SrRuCoO6 (space group P-31m) by hybrid DFT (HSE06) => maximum spin magnetic moment on a single atom 1.386 μ_B